Computed values

DD-PBE0 on HSE06 geometries gives Mg on C's site next to interstitial H in C (Fd-3m) (charge 0, spin 1/2, about Cs symmetry, nucleus: Mg with 1 H at 1.56 Å and 10 C at 1.80 to 2.49 Å, part of the defect, 1.8 Å from the atom with the most spin) (remark: the sign means little, as η is near 1) a ²⁵Mg nuclear quadrupole coupling constant of -29.4 MHz.

DD-PBE0 on HSE06 geometries predicts that Ga on Mg's site next to a vacancy of Mg in MgO (Fm-3m) (charge +2, spin 3/2, about C2v symmetry, nucleus: Mg with 6 O at 2.00 to 2.23 Å, 2.23 Å from the atom with the most spin, mean of 2 alike) has a ²⁵Mg nuclear quadrupole coupling constant of 6.55 MHz and a Voronoi atomic spin population ρ of 0.009 electrons.

HSE06 predicts that the C_Al–Mg_Al center in corundum (Al2O3) (charge -1, spin 1/2, about C1 symmetry, nucleus: Mg with 6 O at 1.94 to 2.10 Å, part of the defect, 2.96 Å from the atom with the most spin) has a ²⁵Mg nuclear quadrupole coupling constant of 7.07 MHz, a ηQ of 0.46 and a Voronoi atomic spin population ρ of 0.002 electrons.

r2SCAN on HSE06 geometries gives the Mg_Al–V_Al center in wurtzite AlN (P6_3mc) (charge -1, spin 3/2, about Cs symmetry, nucleus: Mg with 4 N at 2.00 to 2.03 Å, part of the defect, 2.02 Å from the atom with the most spin) (remark: the sign means little, as η is near 1) a ²⁵Mg nuclear quadrupole coupling constant of -3.91 MHz.

r2SCAN on HSE06 geometries predicts that Mg_Si in 3C-SiC (F-43m) (3C polytype, charge -1, spin 1/2, about C3v symmetry, nucleus: Mg with 4 C at 2.06 to 2.20 Å, part of the defect, 2.2 Å from the atom with the most spin) has a ²⁵Mg nuclear quadrupole coupling constant of 18.0 MHz and a Voronoi atomic spin population ρ of 0.049 electrons.